Calculated properties

At the B2GP-PLYP-D3(BJ)//ωB97X-D3(BJ) level, the gas-phase dissociative electron attachment e⁻ + Mo(CO)2(CNMe) → Mo(CO)2 + CNMe⁻ (as loosely held pieces) (CNMe: methyl isocyanide) (remark: not checked against measurements; a ground state's spin is unsure) shows a thermochemical threshold energy at 0 K of 2.93 eV.
According to PBE0-D3(BJ)//ωB97X-D3(BJ), the gas-phase DEA channel Ru(CO)4(OH2) + e⁻ → Ru(CO)4⁻ + H2O (remark: not checked against measurements) has a thermochemical threshold energy at 0 K of -1.65 eV.
According to B2GP-PLYP-D3(BJ)//ωB97X-D3(BJ), the gas-phase dissociative electron attachment e⁻ + GeOBr → GeBr + O⁻ (remark: not checked against measurements) has a thermochemical threshold energy at 0 K of 2.55 eV.
According to B2GP-PLYP-D3(BJ)//ωB97X-D3(BJ), dissociative attachment (e + CaCl → Ca + Cl⁻, gas phase) (remark: not checked against measurements) has a thermochemical threshold energy at 0 K of 0.61 eV.
At the r2SCAN-D4//ωB97X-D3(BJ) level, the polar dissociation of an isolated WBr3 molecule to WBr2⁺ and Br⁻ by electron impact (remark: not checked against measurements) shows a thermochemical threshold energy at 0 K of 8.32 eV.
According to CCSD(T)//ωB97X-D3(BJ), the appearance of F⁺ from gaseous CF2I under electron impact (co-products: CFI + 2 e⁻) (remark: not checked against measurements) has a thermochemical threshold energy at 0 K of 21.38 eV.
At the r2SCAN-D4//ωB97X-D3(BJ) level, the gas-phase ion-pair formation e⁻ + HfCp(NMe2) → Hf(NMe2)⁺ + Cp⁻ + e⁻ (remark: not checked against measurements) shows a thermochemical threshold energy at 0 K of 8.36 eV.
At the r2SCAN-D4//ωB97X-D3(BJ) level, the gas-phase dissociative electron attachment e⁻ + Te(NHMe)2 → Te(NHMe) + NHMe⁻ (remark: not checked against measurements) shows a thermochemical threshold energy at 0 K of 1.54 eV.